1. α-cristobalite SiO₂(101) at a single-silanol coverage of 4.9 groups/nm², etch step (*O)3Si(CH3) + CF3(g) → (*O)3Si(CH2•) + CHF3(g) (CF3• taking H), 1.63 nm² supercell: HSE06-D3(BJ)//r2SCAN+rVV10 (remark: this method missed its lab check on barriers; a barrierless path may exist; semilocal DFT tends to lower or remove radicals' barriers) ΔE‡ relative to the adsorbed reactants 0.57 eV, ETS (relative to separated reactants) 0.37 eV, reverse barrier from the adsorbed products 0.70 eV, overall activation energy (maximum energy rise from any state to any later state, desorption included) 0.57 eV